When WFe$_2$CoP$_2$ (Pmn2$_1$) is calculated with r2SCAN with spin-orbit coupling, self-consistent, the self-consistent anisotropy constant K in r2SCAN is 2.62 MJ/m³ and the self-consistent anisotropy energy per magnetic atom in r2SCAN is 0.382 meV.
We ran r2SCAN with spin-orbit coupling, self-consistent on HfFe3 (R-3m) and found that its self-consistent anisotropy constant K in r2SCAN is -0.69 MJ/m³ and its self-consistent anisotropy energy per magnetic atom in r2SCAN is -0.080 meV.